Computed values

We ran r2SCAN+D3(BJ) on La2YScO6 [P-6m2] and found that its εs is 19.